According to r2SCAN meta-GGA, a (010)-oriented SnGeSi<sub>4</sub> surface [Imm2] (6.0 Å film, hydrogen-capped) has a distance between the film's outermost nuclei other than H of 4.209 Å and a shortest distance between two atoms other than H of 2.371 Å.

At the PBE+D3(BJ) level, cubic cesium silver indium chloride shows a computed band gap of 0.96 eV.

According to HSE06@PBE, In<sub>2</sub>O<sub>2</sub>ClBr [Pmm2] has a computed band gap of 3.15 eV.

According to PET-OMAD-S (machine-learned potential), GeSi<sub>5</sub> [C2/m] has an elastic Debye temperature of 496.1 K.

According to r2SCAN meta-GGA, a neutral N vacancy in Cu2NF [P-4m2] (32-atom cell, from the pure elements) (remark: doubtful: it includes the strain energy of another functional's geometry) has a formation energy of -1.31 eV.

At the r2SCAN meta-GGA level, a P-on-N substitution (PN) in KCNS [Pbcm] (1 in 8) shows a lattice constant a of 6.766 Å, a lattice constant b of 6.764 Å, a lattice constant c of 7.652 Å, a mean distance from the doped site to its nearest neighbour of 1.588 Å and a change in volume per atom of 4.396 %.

According to MACE-MPA-0 (machine-learned potential), a Pb-on-Ga substitution (PbGa) in zinc-blende GaN (1 in 16) has a substitution energy of 3.58 eV.

At the HSE06@PBE level, Ca<sub>2</sub>SnO<sub>4</sub> [Pbam] shows a computed band gap of 4.24 eV. In the lab, Ca2SnO4 (Pbam) shows a band gap of 5.05 eV.

At the DFT (PBEsol) level, a (010)-oriented cementite-type Pd<sub>3</sub>P surface (7.4 Å film) shows a work function of 4.81 eV.

According to DFT (PBE), Fe<sub>5</sub>Ni [R-3m] (remark: without LO-TO splitting) has a highest zone-center phonon frequency of 289 cm-1.

According to DFT-LDA, the (101) surface of MoN [I4/mmm] (8.3 Å film) has a density of states within about 0.2 eV of the Fermi level of 0.691 states/eV per atom.

According to revPBE, a (010)-oriented PtPdSe<sub>4</sub> surface [P2<sub>1</sub>/c] (8.7 Å film) (remark: doubtful: it includes the strain energy of another functional's geometry) has a surface energy of 0.29 J/m2.

According to PET-OMat-S (machine-learned potential), a (11-20)-oriented Hf<sub>2</sub>CN surface [R-3m] (9.7 Å film) has a surface energy of 2.94 J/m2.

According to DFT-LDA, a freestanding sheet of 2H-PbI<sub>2</sub> [P-3m1] (4 layers) has an ionization energy of 6.16 eV.

According to DFT-LDA, TaSnSe<sub>4</sub> [P2/m] (remark: doubtful: the cell's symmetry or starting geometry may have kept it from a lower structure) has a density of states within about 0.2 eV of the Fermi level of 0.441 states/eV per atom.

At the DFT (PBEsol) level, a (11-20)-oriented In<sub>2</sub>PSb surface [R3m] (4.4 Å film) shows a surface energy of 0.40 J/m2.

At the DFT (PBEsol) level, a (100)-oriented CoFe surface [Cmmm] (6.9 Å film) shows a work function of 4.18 eV.

At the DFT (PBE) level, HfSnGe<sub>2</sub>Si<sub>4</sub>O<sub>16</sub> [C2] shows a mean distance from Sn to its 4 nearest neighbours of 1.950 Å and a mean distance from Hf to its 4 nearest neighbours of 1.952 Å.

According to MACE-MPA-0 (machine-learned potential), a neutral As-site vacancy (VAs) (site 2 of 4) in In<sub>3</sub>Ga<sub>2</sub>PAs<sub>4</sub> [Cm] (30-atom cell, from the pure elements) has a formation energy of 2.62 eV.

At the HSE06 hybrid DFT level, a neutral Si-site vacancy (VSi) in β-Si<sub>3</sub>N<sub>4</sub> [P6<sub>3</sub>/m] (28-atom cell) shows a computed widest gap near the Fermi level of 4.057 eV, a computed gap between filled and empty levels of 0.000 eV, a net spin moment of the cell of 2.001 μB and a largest spin moment on one atom of 0.777 μB. When undoped Si3N4 (amorphous) is measured, the band gap is 5.0 eV (298 K).

At the SevenNet-0 (machine-learned potential) level, Ni<sub>8</sub>MgMn<sub>3</sub>Sn<sub>4</sub> [Pm-3m] shows a volume of 14.0 Å³/atom.

According to DFT-LDA, a Te-on-I substitution (TeI) in RbNaHI [P4mm] (25% Te) (remark: doubtful) has a net spin moment of the cell of 0.000 μB and a largest spin moment on one atom of 0.000 μB.

According to r2SCAN meta-GGA, KTiZr2O6 [Amm2] has a largest spin moment on one atom of 0.715 μB.

At the DFT (PBEsol) level, a (0001)-oriented C40 VSi<sub>2</sub> surface [P6<sub>2</sub>22] (10.5 Å film) shows a surface energy of 2.39 J/m2.

According to PBEsol+D3(BJ), a neutral Mg-site vacancy (VMg) (site 2 of 2) in Mg<sub>2</sub>GeSiN<sub>4</sub> [P2<sub>1</sub>] (32-atom cell) has a net spin moment of the cell of 2 μB and a largest spin moment on one atom of 0.389 μB.

At the DFT (PBEsol) level, Ni<sub>2</sub>PdSb<sub>4</sub> [C2/m] shows a density of 8.729 g/cm³, a mean distance to the nearest neighbour of 2.625 Å, a lattice constant a of 12.53 Å, a lattice constant b of 4.070 Å, a lattice constant c of 5.506 Å and a β of the conventional cell of 105.5 °.

According to DFT (PBE), a Mo-on-Ru substitution (MoRu) in 6H-perovskite LiBa<sub>3</sub>Ru<sub>2</sub>O<sub>9</sub> (1 in 4) (remark: not the ground state; doubtful) has a substitution energy of -4.83 eV.

According to LDA (VWN), a (010)-oriented Li<sub>2</sub>Au<sub>3</sub>Sn surface [C2/m] (8.4 Å film) has a density of states within about 0.2 eV of the Fermi level of 0.257 states/eV per atom.

At the SevenNet-l3i5 (machine-learned potential) level, NiCuAl<sub>3</sub> [P3m1] shows an elastic constant C44 of 40.78 GPa, a Poisson's ratio (Hill average) of 0.333, a longitudinal speed of sound in a polycrystal of 6.352 km/s, a transverse speed of sound in a polycrystal of 3.181 km/s and an elastic Debye temperature of 437.1 K.

At the PET-OMat-S (machine-learned potential) level, a (100)-oriented Hf<sub>4</sub>AuZn surface [C2/m] (11.4 Å film) shows a surface energy of 2.16 J/m2.

According to DFT (PBE), the (001) surface of rock-salt YAs [Fm-3m] (8.7 Å film) (remark: doubtful) has a work function of 3.71 eV.

According to PW91, the (110) surface of LaNiSi [I41md] (5.9 Å film) (remark: doubtful: it includes the strain energy of another functional's geometry) has a surface energy of 1.30 J/m2.